When Ta in an interstitial position in m-hafnium oxide (net spin 1 μB at charge -2 and 0 μB at charge -3) is calculated with HSE06 hybrid DFT (remark: one charge is never the lowest (negative U)), the transition level ε(-2/-3) measured from the VBM is 5.52 eV and the transition level ε(-2/-3) measured down from the CBM is 0.20 eV. When Ta in an interstitial position in zinc-blende silicon carbide is calculated with DD-RSH-CAM (remark: a lower state may be missing; spin-orbit coupling matters here, and is left out; less sure for a partly filled d or f shell; a charge may not be stable; this method missed its lab check), the transition level ε(+4/+3) measured from the VBM is 0.69 eV and the transition level ε(+4/+3) measured down from the CBM is 1.75 eV. We ran HSE06 hybrid DFT on Cr on Si's site in beta-Si3N4 in P63/m (net spin 3 μB at charge -1 and 4 μB at charge -2) and found that its transition level ε(-1/-2) measured from the VBM is 4.15 eV and its transition level ε(-1/-2) measured down from the CBM is 1.62 eV.